DFT results

- Fe on In's site near the interface of amorphous HfO2 on amorphous In2O3, 3.0 Å into the amorphous In2O3 from interface 1: HSE06 (remark: one site in one model; a metastable level; the glass itself may hold the carrier; includes a wider rearrangement of the stack; involves a charge at which the stack's own anions bond to each other) thermodynamic transition level ε(+2/+1) relative to the valence band maximum of amorphous In$_{2}$O$_{3}$ 1.85 eV
- alpha-quartz SiO$_{2}$, fluorine–carbon complex (F$_{\mathrm{O}}$–C$_{\mathrm{O}}$), total magnetic moment 1 μB for q = +2 and 0 μB for q = +1, metastable configuration at q = +1: HISS (remark: one charge is never the lowest (negative U); a lower electronic state was found; the pair isn't bound at some charges) ΔQ (+2/+1) 8.89 amu^½ Å, maximum displacement of any atom between the q = +2 and q = +1 geometries 1.07 Å
- an N dangling bond (backed by two Si) with added H near the interface of Si3N4 on the polar faces of GaN, 3.3 Å into the amorphous Si3N4 from interface 1, the Ga face, (0001), of GaN against Si3N4: HISS (remark: one site in one model; the defect moves or rebonds away from this site; a lower structure may be missing; not checked against measurements) ΔE$_{rxn}$ for passivation at E$_{F}$ = (E$_{C}$ + E$_{V}$)/2 of GaN (molecular H$_{2}$ reservoir, negative = exothermic) -1.62 eV
- a-HfO$_{2}$ on a-In$_{3}$GaZn$_{2}$O$_{8}$, Hf atom (bonded to 6 O at 2.02 to 2.47 Å and 1 H at 2.33 Å; bonded to the added H; 4.5 Å into the amorphous HfO2 from the interface) at interstitial H (charge +1; 5.6 Å into the amorphous HfO2 from the interface) in a stack: HSE06 ΔSCF (remark: atoms' shifts narrowly missed their lab check; one small model of the interface; the frozen core made Hf's shifts 21% too large in test molecules) hafnium 4f binding energy minus its average over the interior of the amorphous HfO$_{2}$ lacking the defect 0.62 eV
- Pt$_{3}$Ge$_{2}$ (Cmcm): r2SCAN with spin–orbit coupling (remark: not checked against measurements; the lattice has imaginary phonons at 295 K in one or more functionals) resistivity–mean free path product for transport along a, constant-λ approximation 9.72 ×10⁻¹⁶ Ω m², (ρ₀λ)_b, constant mean free path 17.8 ×10⁻¹⁶ Ω m², ρ₀λ product along c (constant mean free path approximation) 17.5 ×10⁻¹⁶ Ω m², orientation-averaged ρ₀λ figure of merit in the constant-mean-free-path approximation 13.9 ×10⁻¹⁶ Ω m²
- ligand-exchange pathway from ScH$_{2}$Br + AlH$_{3}$ to ScH$_{3}$ + AlH$_{2}$Br in the gas phase: ωB97X-D3(BJ) Sc-H bond length in the first product (bond formed by the reaction) 1.82 Å, BO_Mayer(Sc–H) of the new bond in product 1 0.96, q$_{Hirshfeld}$(Sc) in product 1 0.73 e, length of the newly formed Al–Br bond in the second product 2.25 Å, Mayer bond order (MBO) of the newly formed Al–Br bond in the second product 1.18, q$_{Hirshfeld}$(Al) in product 2 0.49 e
- AlH$_{3}$(N(CH$_{3}$)$_{3}$)* → AlH$_{3}$* + N(CH$_{3}$)$_{3}$* on the Al-terminated NiAl(100) surface: rev-vdW-DF2 (remark: this method missed its lab check) activation energy from the adsorbed reactant 1.04 eV, E$_{a}$,app (from the gas-phase reactant) -1.75 eV
- wurtzite GaN (P6$_{3}$mc), tin–oxygen complex (Sn$_{\mathrm{Ga}}$–O$_{\mathrm{N}}$), charge state 0, Cs symmetry: PBEsol at r2SCAN's lattice mean O–Ga distance (defect O to 3 Ga neighbours) 1.907 Å
- Si(CH3)(CHCH2)* → SiCH3* + CH2CH* on the Al/Cu-terminated θ-CuAl2(101) surface: RPBE//rev-vdW-DF2 (remark: not checked against measurements; the surface itself rearranges) reaction energy relative to isolated adsorbed species, without coadsorbate interactions -0.32 eV
- α-quartz GeO$_{2}$, yttrium dopant on a germanium site (Y$_{\mathrm{Ge}}$), charge +2, spin 3/2, about C1 symmetry, nucleus: Ge with 4 O at 1.74 to 1.79 Å, 1.79 Å from the atom with the most spin: PBEsol on HSE06 geometries (remark: a lower, rearranged state exists; a state with opposed spins is lower; the ground state is unsure; the isotropic part lacks core polarization) ⁷³Ge Fermi contact hyperfine interaction 9.45 MHz, ⁷³Ge axial hyperfine parameter b (defined by A∥ = a + 2b) 0.10 MHz
- Rh(hfac)(CO)$_{2}$* → Rh(CF$_{3}$C(O)CC(CF$_{3}$)O)(CO)$_{2}$* + H* on Rh(211) with 5.6 Al atoms nm⁻² preadsorbed, 1.78 nm² cell, hfac: hexafluoroacetylacetonate: harmonic transition-state theory on rev-vdW-DF2 (remark: this method missed its lab check on clean surfaces' barriers; the barrier may be too low, as DFT didn't follow the whole path; may be too fast, as any rise to the separated fragments isn't counted) log10 of the fraction of gas-phase collisions with the surface that lead to reaction at 300 °C 0.0
- HfZrO$_{4}$ (Pc), vacancy–tungsten complex (v$_{\mathrm{Hf}}$–W$_{\mathrm{Hf}}$), polar orthorhombic phase, Hf and Zr in alternate (001) planes, charge -3, spin 1/2, about C1 symmetry, nucleus: W with 7 O at 1.82 to 2.32 Å, part of the defect and with the most spin: PBEsol on HSE06 geometries (remark: transition-metal guests' couplings missed their lab check; much of the isotropic part may be the PAW potential's error; the PAW potential made test molecules' isotropic parts too large; the orbital term is left out, and may be large; the isotropic part lacks core polarization) A$_{iso}$(¹⁸³W) -111 MHz
- a shorted capacitor of polar (Pca21) Hf0.5Zr0.5O2 (001) between W(110) electrodes, 8 cation planes thick, ordered alloy, bcc W strained to fit the film, abrupt single-domain model, polarization counted from cubic fluorite, with Mg in place of all the outermost cations and 1 O removed for each outermost cation at its top interface, polarized away from the top interface, at the interface that the polarization points away from: r2SCAN+rVV10 (remark: not checked against measurements; the film became distorted at an interface; the film reconstructed here) distance along the interface normal from the film's last cations to the 1st electrode layer 2.86 Å, out-of-plane buckling of the electrode's atomic layer adjacent to the film 0.18 Å, Bader charge summed over the near half of the electrode, per interface area 1.11 e/nm²
- hydroxylated wurtzite ZnO(0001), with 5.6 bridging OH per nm², C atom (in C9H17N2Zr; bonded to H, 2 C and Zr; one of 5 alike) of the adsorbed product of the step O-H* + ZrCp(NMe2)3 → O-Zr(C5H5)(NMe2)2* + HNMe2, coverage 0.92 per nm²: HSE06 ΔSCF on r2SCAN+rVV10 geometries (remark: not checked against measurements; the slab has an unscreened polarization field; the product may have lower forms) C 1s binding energy shift with respect to C bonded to H, 2 C and Zr in the free CpZr(NMe2)3 molecule -2.19 eV
- heavily selenium-doped AlSb (F-43m, 1.1×10²¹ dopant atoms/cm³ on 6.25% of the antimony sites), regular array of uncharged dopant atoms, r2SCAN+rVV10-optimized cell of the undoped host, spin-orbit effects omitted: TASK on r2SCAN geometries (remark: the same calculation in HSE06 missed its lab check) calculated shift in band-gap energy when the undoped host is given as many electrons, balanced by a uniform positive background charge -0.072 eV
- Zr–O bond cleavage by F⁻ in the zirconium silicate cluster model Zr(OSiH$_{3}$)$_{2}$(OH)-OSiH$_{3}$ in aqueous solution, 3 additional explicit waters, etchant concentration 1 mol/L, via initial coordination of the entering group to the metal: ωB97M-V/C-PCM//B3LYP-D4 (remark: this method missed its lab check; includes the metal's uptake of water; the metal may hold too few waters; forms with a further bridge, which can be much lower, were left out) relative free energy of the product complex (PC) at 25 °C, with the sum of the isolated reactants set to zero -61.5 kJ mol⁻¹
- I adsorbed on clean Ge(100)-p(2×2) with tilted dimers, 6.3 atoms/nm², removal of one surface atom as GeI2(g), surface unit cell of 1.28 nm²: r2SCAN+rVV10 (remark: not checked against measurements; an upper bound) minimum removal energy over the sites sampled, any ligands coming from the surface 3.52 eV
- InP (F-43m), Te substituting for P at the In core of a 30° Shockley partial, Burgers vector 1/6⟨112⟩, line along ⟨110⟩, glide plane (111), core structure: glide set, with its core atoms paired along the line, one defect per 16.7 Å of line: r2SCAN (remark: this method missed its lab check in Si; includes the potential of a charged line, which depends on the cell) segregation energy to the dislocation with E$_{F}$ at VBM + 0.56 eV, sign chosen so that positive means attraction 0.38 eV, segregation energy to the dislocation with E$_{F}$ at VBM + 1.01 eV, sign chosen so that positive means attraction 0.38 eV
- bare (111)-oriented copper surface, surface Cu atom (bonded to H and 9 Cu, and to N of the adsorbate; 0.2 Å above the adsorbate-free surface's top heavy atom) beside the adsorbed product of the step N2H4 → NHNH2* + H* (N2H4 dissociates at a bond to H), adsorbed at a surface density of 1.14 × 10¹⁴ per cm²: RPBE ΔSCF on r2SCAN+rVV10 geometries (remark: the product may have lower forms) Cu 2p3/2 core-level binding energy (CLBE, Fermi-level reference, aligned to one measured peak) 932.59 eV, Cu 2p3/2 binding energy shift relative to the substrate peak -0.22 eV
- regular Si-Si bond near the SiO$_{2}$/Si(001) interface with an N atom added, 0.2 Å from interface 2 on the amorphous SiO$_{2}$ side: HSE06 (remark: one site in one model; this method missed its lab check) isotropic part of the 29Si hyperfine tensor at the atom with the largest spin, charge state 0 -295.2 MHz
- gaseous AlMe2(iPr-amd), name: (N,N'-diisopropylacetamidinato)dimethylaluminium: ωB97M-V without VV10//ωB97X-D3(BJ) (remark: not checked against measurements) mean static electronic polarisability 24.5 Å3
- SiHCl2 adsorbed on Si-terminated C54-TiSi2(111) precovered with 10.3 CH3 per nm², 1.36 nm² cell: r2SCAN+rVV10//rev-vdW-DF2 (remark: the same calculation in rev-vdW-DF2 missed its lab check on clean surfaces; the surface itself rearranges; includes a transfer of charge that depends on the cell, and is probably overstated; the layer has a lower arrangement that the search missed; may include a further rebuilding of the surface) formation energy taking HCl(g), SiH$_{4}$(g) and H$_{2}$(g) as reference states -0.60 eV
- breakdown of SiCl$_{3}$CH$_{3}$ already adsorbed on Co/Si-terminated CoSi$_{2}$(110) into CH$_{3}$* and SiCl$_{3}$*: rev-vdW-DF2 (remark: a lower path, on which other bonds change too, may exist) d$_{TS}$(C-Si), breaking bond 2.16 Å, ν$_{imag}$ of the transition state (magnitude, slab frozen) 587 cm^-1, net Bader charge of the adsorbate at the transition state -0.49 e, ZPE correction to E$_{a}$,fwd -0.06 eV
- wurtzite AlN, vacancy–zirconium complex (v$_{\mathrm{Al}}$–Zr$_{\mathrm{Al}}$), charge +1, spin 3/2, about Cs symmetry, nucleus: Al with 4 N at 1.87 to 1.88 Å, 1.87 Å from the atom with the most spin, mean of 2 alike: HSE06 (remark: the ground state is unsure; the isotropic part lacks core polarization) ²⁷Al isotropic hyperfine coupling constant -9.62 MHz, ²⁷Al dipolar hyperfine coupling b (A$_{∥}$ = a$_{iso}$ + 2b) 0.39 MHz
- TiAl (P4/mmm), migration of the chlorine interstitial, along [001], where transport is fastest, 1 bar Cl$_{2}$ atmosphere, treated as an ideal dilute solution without compound formation: r2SCAN + harmonic transition-state theory (remark: not checked against measurements; run without spin, though r2SCAN would give the crystal moments) common logarithm of the permeability coefficient in atoms per metre per second at 100 °C -33.4, common logarithm of the permeability coefficient in atoms per metre per second at 400 °C -10.4, common logarithm of the permeability coefficient in atoms per metre per second at 800 °C 0.3
- N adsorbed on clean Ru(10-10), coverage 17.4 nm⁻², surface unit cell of 0.92 nm²: RPBE//r2SCAN+rVV10 (remark: a rebuilt layer, which a real surface needn't reach; r2SCAN+rVV10 missed its lab check on level shifts; r2SCAN+rVV10's magnetism here may be an artefact) E$_{vac}$ − E$_{F}$ 5.12 eV, ΔWF vs. unmodified surface 0.55 eV
- rhombohedral Sb2Te3 (R-3m), interstitial Fe: HSE06 minimum Fe–Te interatomic distance in charge state +2 2.82 Å, minimum Fe–Te interatomic distance in charge state +1 2.78 Å
- reactant complex of the gas-phase protolysis Cu(iPr-amd) + (CH3)2NNH2 → Cu(CH3N(CH3)NH) + HiPr-amd, singlet; HiPr-amd: N,N'-diisopropylacetamidine, iPr-amd: N,N'-diisopropylacetamidinate: ωB97M-V//ωB97X-D3(BJ) (remark: not checked against measurements) H$_{rel}$ (298 K, separated reactants as zero) -129.7 kJ mol⁻¹
- bare monoclinic ZrO2(-111), surface Zr atom (bonded to 6 O, and to N of the adsorbate; 1.0 Å below the adsorbate-free surface's top heavy atom; one of 3 alike) beside intact adsorbed ZrCp(NMe2)3, coverage 0.75 per nm²: r2SCAN on r2SCAN+rVV10 geometries ground-state q$_{Bader}$(Zr) 2.63 e, final-state Bader charge of Zr, including the core-hole charge 2.65 e, range (max − min) of Zr 3d5/2 shifts over like atoms in the initial-state approximation 0.39 eV
- otherwise H-covered 3C-SiC(001)-2×1, reaction CH3* → CH2* + H* (decomposition of an adsorbed fragment; the group's H moves to a surface Si atom that is bonded to its site) at the two atoms of one dimer (Si-CH3 and bare Si), 1.52 nm² cell: transition-state theory on rev-vdW-DF2//r2SCAN+rVV10 (remark: r2SCAN+rVV10 missed its lab check on barriers) log10 k (k in s⁻¹) at 1100 °C 5.9, log10 k (k in s⁻¹) at 1350 °C 7.1, log10 k (k in s⁻¹) at 1600 °C 8.0
- amorphous Ga2O3, O atom (neighbours Ga at 1.92 Å (which has 4 O), Ga at 2.00 Å (4 O), Ga at 2.01 Å (5 O), Ga at 2.34 Å (5 O); 2.07 Å from the defect) at an O vacancy (charge +2; the missing O was bonded to 3 Ga; nearest metals Ga at 1.7 Å, Ga at 2.1 Å, Ga at 2.8 Å, Ga at 3.1 Å and Ga at 3.6 Å): r2SCAN (remark: such values missed their lab check; a learned potential made the glass; includes a lasting rearrangement of the glass) C_Q (e²qQ/h) of ¹⁷O -4.22 MHz, quadrupole asymmetry parameter η 0.79
- α-GeSe (Pnma), interstitial Pd: DD-RSH-CAM (remark: a lower state may be missing; a charge may not be stable; a further charge may be stable; this method missed its lab check) highest thermodynamically stable charge state 2 e